formula & case & method & energy of the S = 3/2 state relative to the S = 1/2 state [kJ/mol] \\
\hline
gaseous Cu(C8H14NO)2 (C8H14NO has SMILES CC([O-])=CC(C)=NC(C)C) & from the crystal with space group C2/c, 2 formula units per primitive cell & r2SCAN on an unrelaxed geometry taken from a crystal & 265 \\